Calculated properties

crystal	space group	system	method	remark	result
Rb$_{2}$Na$_{2}$ThO$_{4}$	C2/m	-	PBEsol	without LO-TO splitting	highest optical phonon frequency at Γ 515 cm-1
PdGaO$_{2}$	R$\bar{3}$m	-	PBEsol	-	density of states within about 0.2 eV of the Fermi energy 0.120 states/eV per atom; Hill-averaged shear modulus G$_{H}$ 76.77 GPa; E$_{VRH}$ 202.6 GPa; elastic stiffness constant C$_{11}$ 276.2 GPa; elastic stiffness constant C$_{12}$ 110.7 GPa; elastic stiffness constant C$_{13}$ 103.4 GPa
CdMgZnSSe$_{2}$	Cc	uniaxially strained by +1.5% along [010]	DD-r2SCANH	-	calculated minimum vertical band gap 3.242 eV
K$_{2}$SnWO$_{6}$	Fm$\bar{3}$m	-	PBEsol	-	bulk modulus B$_{0}$ 171 GPa
Sc2ZrSe4	Cmmm	-	PBEsol	-	heat of formation -1.64 eV/atom
ZnPbP$_{2}$	I$\bar{4}$2d	-	WC	-	volume 23.8 A^3/atom
TaRu$_{4}$CN$_{4}$	P3m1	-	SevenNet-0 (machine-learned potential)	-	lowest zone-centre optic mode frequency (negative when imaginary) -95.00 cm-1
RbTlSb$_{2}$S$_{4}$	C2	-	SG4	-	volume 29.7 A^3/atom
CsAuMgTe$_{2}$	Cmme	under biaxial strain of +3% in the (010) plane	SevenNet-0 (machine-learned potential)	without LO-TO splitting	highest optical phonon frequency at Γ 232 cm-1
TiZrV$_{2}$Si$_{2}$	I4mm	-	r²SCAN	-	mass density 5.335 g/cm^3; average distance from each atom to its closest neighbor 2.589 angstrom; lattice constant a 3.621 angstrom; c 14.11 angstrom; V-site bond length averaged over the 8 nearest neighbours 2.562 angstrom
Mg$_{2}$CdN$_{2}$	I4/mmm	-	PBEsol	-	lowest zone-centre optic mode frequency (negative when imaginary) 117.5 cm-1
HfMoS$_{3}$Te	P3m1	-	rVV10	-	density of states within about 0.2 eV of the Fermi energy 0.351 states/eV per atom; Hill-averaged shear modulus G$_{H}$ 22.02 GPa; E$_{VRH}$ 57.28 GPa; elastic stiffness constant C$_{11}$ 141.2 GPa; elastic stiffness constant C$_{12}$ 55.94 GPa; elastic stiffness constant C$_{13}$ 12.72 GPa
CdHg$_{3}$ZnS$_{5}$	R3m	2 GPa	Stillinger-Weber (force field)	-	volume 23.3 A^3/atom
InGa$_{2}$AlP$_{4}$	P$\bar{4}$2m	under biaxial strain of +0.5% in the (001) plane	PET-OMAD-S+D3(BJ) (machine-learned potential)	-	strain energy 0.341 meV per atom; mean in-plane stress (negative in compression) 0.519 GPa
Sc$_{2}$NbAlC	P4/mmm	-	LDA	-	heat of formation -0.50 eV/atom
O	P42/mnm	at 1.5 GPa	LDA	-	volume 13.0 A^3/atom